DFT results

At the PBEsol level, Al2InN3 (Cmc21) (remark: doubtful: it includes the strain energy of another functional's geometry) shows an E_mix (ref. InN and AlN, both P63mc) of 6.947 meV atom⁻¹.
According to PBE+D3, monoclinic InAlN₂ (Cm) (remark: doubtful: it includes the strain energy of another functional's geometry) has an E_mix (ref. InN and AlN, both P63mc) of 27.31 meV atom⁻¹.